At the HSE06-D3(BJ)//r2SCAN+rVV10 with a ωB97M-V cluster correction level, the reaction In-O-H* + SiCl4 → In-O-SiCl3* + HCl (next cycle's ligand exchange; following O-H* + InMe3 → O-InMe2* + CH4 and then O-InMe2* + H2O → O-InMe(OH)* + CH4 and then O-InMe(OH)* + H2O → O-In(OH)2* + CH4; the grafted In is bonded to one O and one OH of the surface) on SiO2(101) (α-cristobalite, 4.9 single silanols/nm²) (1.63 nm² supercell) (remark: not checked against measurements; other bonds change too; the starting surface has a lower form) shows a net energy change from isolated reactants to isolated products of -0.59 eV, a relative energy of the adsorbed product state before desorption (separated reactants = 0) of -1.03 eV and a ΔE_des (gaseous product) of 0.44 eV.

According to r2SCAN+rVV10//rev-vdW-DF2, AlCl3* → AlCl2* + Cl* over the clean Al-terminated D023-ZrAl3(110) surface (remark: this method puts whole depositions too far uphill) has a ΔrE for separately adsorbed species of 0.03 eV.

At the HSE06-D3(BJ)//r2SCAN+rVV10 level, the ligand transfer F* + SiH2Cl2 → Cl* + SiH2FCl, which hands Cl to a top Al atom (originally bonded to 3 O and 3 F) on fluorinated α-Al2O3(0001), θ(F) = 15.3 nm⁻² (1.37 nm² surface cell) (remark: not checked against measurements; a surface atom is also pulled from its site; the product has a lower form) shows an energy of reaction between the separated reactants and the separated products of 2.34 eV and an E_des(product) of 0.59 eV.

According to rev-vdW-DF2, CH3OH* → CH3O* + H* on Rh(111) precovered with 11.9 F/nm² (surface cell area 1.01 nm²) (remark: not checked against measurements) has a ΔrE for separately adsorbed species of 1.39 eV.

According to optB88-vdW//rev-vdW-DF2, the reaction CHC* → C2* + H* on Ru(0001) precovered with 11.8 F per nm² (1.02 nm² cell) (remark: not checked against measurements; the layer rearranges into a higher form than its reference, and a lower one may exist) has a ΔrE for separately adsorbed species of 1.37 eV.

At the RPBE//r2SCAN+rVV10 level, the reaction Ga(CH3)2* + H* → GaCH3* + CH4(g) (elimination from an adsorbed fragment; the group's CH3 leaves with the other site's H, and its Ga atom bonds to that site) at the two atoms of one dimer (Si-Ga(CH3)2 and Si-H) on otherwise hydrogen-terminated Si(001)-2×1 surface (2.36 nm² supercell) (remark: not checked against measurements) shows a reaction energy to the separated products of 0.48 eV, a ΔEr to the adsorbed state, before desorption of 0.64 eV and a ΔE_des (gaseous product) of -0.16 eV.

At the RPBE//rev-vdW-DF2 level, the surface step MoCl5* + SiCl3* → MoCl4* + SiCl4* at Si-terminated MoSi2(10-11) in its hexagonal phase (remark: this method puts whole depositions too far uphill; the surface itself rearranges) shows a ΔrE for separately adsorbed species of -0.38 eV.

According to RPBE//rev-vdW-DF2, the reaction CH3OH* → CH2OH* + H* on Ir(211) precovered with 1.6 (Cp) per nm² (1.82 nm² cell) (remark: not checked against measurements) has a ΔrE for separately adsorbed species of -0.62 eV.

At the RPBE//rev-vdW-DF2 level, the reaction Ni(iPr-amd)2* → Ni(iPr-amd)* + iPr-amd* on Ni/Si-terminated NiSi(010) (axes b < a < c) (iPr-amd: N,N'-diisopropylacetamidinate) (remark: this method puts whole depositions too far uphill; the surface itself rearranges; may include a sideways shift of the top layer, which this method favours) shows a ΔrE for separately adsorbed species of -2.90 eV.